Simulation summary

formula  space group  system  functional  remark  γ_surf [J/m2]
tetragonal WPd₈  I4/mmm  (110) facet, t_film = 11.6 Å  EAM (force field)  -  1.36
trigonal Ru₃Ir₂Co  P-3m1  (10-10) facet, t_film = 9.2 Å  MACE-MPA-0 (machine-learned potential)  -  2.68
cubic Mn₃CoSi  P2₁3  (001) facet, t_film = 11.9 Å  PET-OMat-S (machine-learned potential)  -  2.46
tetragonal Sc₂Ti₂Ge₂N  I4/mmm  (100) facet, t_film = 10.0 Å  PBEsol  -  1.79
trigonal Ca₂MgAg₃  P-3m1  (10-10) facet, t_film = 8.7 Å  vdW-DF2  doubtful: it includes the strain energy of another functional's geometry  0.74
monoclinic NaAsS₂  C2/c  (001) facet, t_film = 13.7 Å  r2SCAN+rVV10  doubtful: it includes the strain energy of another functional's geometry  0.26
NiB4  R-3m  (11-20) surface, 8.7 Å film  PET-OMat-S (machine-learned potential)  -  2.00
orthorhombic ZnSiO₃  Pnc2  (010) facet, t_film = 3.6 Å  PBEsol  -  1.12